Simulation summary

Compound  Case  Method  Remark  Mean O 1s core-level binding-energy shift over the 3 sites bonded to 2 In, 1 Ga and 1 Zn (relative to the O mean in the defect-free film) [eV]  O 1s core-level binding energy shift relative to the O average in the defect-free film, averaged over the 4 sites bonded to 2 In and 1 Zn [eV]  Mean O 1s core-level binding-energy shift over the 7 sites bonded to 1 In, 1 Ga and 1 Zn (relative to the O mean in the defect-free film) [eV]
low-density amorphous InGaZnO₄ (4.75 g/cm³)  O atom (of those within 4 Å) whose 1s level changes most at interstitial H (charge -1)  r2SCAN ΔSCF  not checked against measurements; a learned potential made the glass; without the cell's charged background, about 0.2 eV higher per unit of positive charge; some sites aren't minima in HSE06; some sites include a lasting rearrangement of the glass; most sites probably have a lower form  -0.01  -0.77  -0.69